According to RPBE, diffusion of the pair of substitutional S and a vacancy on Al sites along the coincidence interface of Al3Sc(111) with Ru(0001) (3:13 coincidence cell, rotation angle 16.1°, Ru strained by 2.7% and 2.7%) (remark: the same calculation in r2SCAN missed its lab check; an idealized interface) has a point-defect segregation energy from bulk Al₃Sc (negative if exothermic) of -0.96 eV.